Computed values

Task: estimate the r²SCAN+rVV10 result for TlAcGeS4 (P21/m).
Answer: energy separation ΔE to the next valence band 0.08 eV

Q: What does r2SCAN meta-GGA give for Tl3SrZn2F9 (P-3m1, no. 164)?
A: The energy separation ΔE to the next valence band is 0.25 eV.

Task: estimate the r²SCAN+rVV10 result for Sr2InSe4 (P-1).
Answer: energy separation ΔE to the next valence band 0.00 eV

Task: estimate the r2SCAN meta-GGA result for SrB5O7F3 (Cmc2_1, no. 36).
Answer: energy separation ΔE to the next valence band 0.00 eV

Q: What does r2SCAN meta-GGA give for Ca3Hf3MoN8 (R-3m)?
A: The energy separation ΔE to the next valence band is 0.00 eV.

Task: estimate the r²SCAN+rVV10 result for C11H20Cl2GeN2 (Cc, no. 9).
Answer: energy separation ΔE to the next valence band 0.00 eV

Q: What does r2SCAN meta-GGA give for Li4CuNBr2 (Immm, no. 71)?
A: The energy separation ΔE to the next valence band is 0.00 eV.

Q: What does r2SCAN meta-GGA give for Li3ReH8 (I-42m, no. 121)?
A: The energy separation ΔE to the next valence band is 2.69 eV.

Q: What does r2SCAN meta-GGA give for sodalite-type Ca4Al6WO16 (I-43m, no. 217)?
A: The energy separation ΔE to the next valence band is 0.15 eV.

Q: What does r²SCAN+rVV10 give for RhTe6Br3 (R-3c, no. 167)?
A: The energy separation ΔE to the next valence band is 0.00 eV.

Q: What does r²SCAN+rVV10 give for KNa2Bi (Fm-3m, no. 225)?
A: The energy separation ΔE to the next valence band is 0.00 eV.

Task: estimate the r²SCAN+rVV10 result for C8H8HgN4S2 (Fdd2, no. 43).
Answer: energy separation ΔE to the next valence band 0.00 eV